Computed values

Task: estimate the DFT-HSE06 result for a Si DB backed by three C atoms near the 4H-SiC(11-20)/SiO2 interface (0.8 Å into the 4H-SiC from interface 2, total charge 0, reaction: Si• + H2 → Si-H + H) (remark: one path at one site in one model; this method missed its lab check).
Answer: ΔE(∞), reactants and products each at infinite separation 0.87 eV

Q: What does DFT-r2SCAN give for an As dangling bond (backed by one As, one Ga and one In) near the interface of Al2O3 on As-terminated In0.5Ga0.5As(001) (1.4 Å into the In0.5Ga0.5As from interface 2, the lower As-terminated (001) face of In0.5Ga0.5As against Al2O3, total charge 0, reaction: As• + HF → As-F + H) (remark: one path at one site in one model; not checked against measurements)?
A: The ΔE(∞), reactants and products each at infinite separation is 1.91 eV.